{"compound": "PdRhBaSb₂", "space_group": "P4/nmm, no. 129", "system": "(100)-oriented surface, film thickness 9.4 Å", "method": "HISS", "density of states N(E) averaged over approximately EF ± 0.2 eV [states/eV per atom]": 0.542}
{"compound": "MnTi₂Zr", "space_group": "P4/mmm, no. 123", "system": "(110)-oriented surface, film thickness 4.2 Å", "method": "LDA", "density of states N(E) averaged over approximately EF ± 0.2 eV [states/eV per atom]": 1.186}
{"compound": "MgCa₅", "space_group": "P-6m2, no. 187", "method": "r2SCAN+D3(BJ)-ATM", "density of states N(E) averaged over approximately EF ± 0.2 eV [states/eV per atom]": 1.127}
{"compound": "RhTa₂Zr₂", "space_group": "I4/mmm, no. 139", "system": "(110)-oriented surface, film thickness 9.4 Å", "method": "r2SCAN+D3(BJ)+SOC", "density of states N(E) averaged over approximately EF ± 0.2 eV [states/eV per atom]": 0.824}
{"compound": "Hf₄Sb₂AsP", "space_group": "P-3m1, no. 164", "system": "(11-20)-oriented surface, film thickness 9.5 Å", "method": "r2SCAN+D3(BJ)-ATM", "density of states N(E) averaged over approximately EF ± 0.2 eV [states/eV per atom]": 0.362}
{"compound": "BiSc₆O₁₂", "space_group": "R-3, no. 148", "system": "(10-11)-oriented surface, film thickness 11.9 Å", "method": "r2SCAN+D3(BJ)-ATM", "density of states N(E) averaged over approximately EF ± 0.2 eV [states/eV per atom]": 0.429}
{"compound": "FeMn₂Hf₃", "space_group": "P4/mmm, no. 123", "system": "(101)-oriented surface, film thickness 11.8 Å", "method": "r2SCAN", "density of states N(E) averaged over approximately EF ± 0.2 eV [states/eV per atom]": 0.693, "DOS spin polarization near EF [%]": -41.98, "maximum local spin moment [μB]": 4.031}
{"compound": "NiPd", "space_group": "P3m1, no. 156", "system": "(11-20)-oriented surface, film thickness 7.9 Å", "method": "WC", "density of states N(E) averaged over approximately EF ± 0.2 eV [states/eV per atom]": 1.633, "DOS spin polarization near EF [%]": -70.30, "maximum local spin moment [μB]": 0.890}